Calculated properties

Formula; Symmetry; System; Theory; Remark; Result
hexagonal InRuLa; P-62m; (10-10) face, 6.4 Å film; GGA-PBEsol; -; work function 2.91 eV
tetragonal Y8Ge5Te; I-4; -; r²SCAN; -; "lattice constant a 8.941 Å; lattice constant c 8.819 Å"
monoclinic In3Ti4Hf2; C2/m; -; GGA-PBEsol; -; lowest optical phonon at the zone centre (negative if imaginary) 56.34 cm⁻¹
rhombohedral Zn2Pt3; R-3m; -; SevenNet-l3i5 (machine-learned potential); -; "elastic constant C44 45.83 GPa; Poisson's ratio (Hill average) 0.367; longitudinal speed of sound in a polycrystal 3.875 km/s; transverse speed of sound in a polycrystal 1.776 km/s; elastic Debye temperature 241.5 K"
tetragonal scheelite bismuth vanadate; -; Nb_Bi, 1 in 4; r²SCAN; -; substitution energy -2.34 eV
triclinic Ga7N2P3As2; P1; -; r²SCAN; -; "lattice constant a 3.715 Å; lattice constant b 6.424 Å; lattice constant c 11.04 Å"
monoclinic Sn6Si5C; Cm; P_Si (site 5 of 5), 1 in 15; GGA-PBEsol; -; density of states within about 0.4 eV of the Fermi level 0.201 states/eV per atom
monoclinic AcHO2; P21/m; (100) face, 13.0 Å film; r²SCAN; -; electron affinity 1.16 eV
tetragonal Cu4Ac4O4SeS3; I4mm; -; MACE-MPA-0 (machine-learned potential); -; energy of formation -2.08 eV/atom
monoclinic V3Ti5C2N2; Cm; (010) face, 3.4 Å film; HSE; -; work function 3.63 eV
tetragonal PtNb2Si2; P4/mbm; Va_Nb^{0}, 30-atom cell, from the pure elements; optB86b-vdW; doubtful: it includes the strain energy of another functional's geometry; defect formation energy 1.42 eV
Hf3ZrNi4Ga2Bi2; C2; -; r²SCAN; -; volume 18.3 Å³/atom